At the r²SCAN level, the tungsten adatom on the silicon/tungsten-terminated (103) face of WSi2 (C11b) (ideal cut) (remark: not checked against measurements; its lowest form is W on Si's site plus Si adatom; this ideal face wouldn't be stable in equilibrium) shows a Vineyard attempt frequency along [010] of 11 THz and a TS imaginary frequency, magnitude, [010] direction of 2.5 THz.